Calculated properties

Task: estimate the RPBE//r²SCAN+rVV10 result for the reaction CH3* → CH3(g) (desorption of a radical) at a surface Al atom on otherwise clean AlSb(110) surface (with a bare neighbouring Sb atom, 1.61 nm² surface cell) (remark: not checked against measurements).
Answer: desorption energy 1.48 eV

Q: What does rev-vdW-DF2//r²SCAN+rVV10 give for the reaction In(CH3)2* → InCH3* + CH3(g) (desorption of a radical) at a surface P atom on otherwise clean InP(110) surface (periodic surface cell, 1.47 nm²) (remark: not checked against measurements; includes a rearrangement of the surface)?
A: The desorption energy is 2.21 eV.

Task: estimate the rev-vdW-DF2//r²SCAN+rVV10 result for the reaction Cl* → Cl(g) (desorption of a radical) at a surface Ga atom on otherwise bare GaAs(001)-c(4×4)α surface (a neighbouring As bears nothing, the dimer is the middle one of its block, 1.28 nm² cell) (remark: not checked against measurements).
Answer: desorption energy 3.19 eV

Q: What does rev-vdW-DF2//r²SCAN+rVV10 give for the reaction H* → H(g) (desorption of a radical) at a surface N adatom on 2×2-reconstructed InN(0001) surface with N adatoms and H coverage (periodic surface cell, 1.30 nm²) (remark: not checked against measurements)?
A: The desorption energy is 4.83 eV.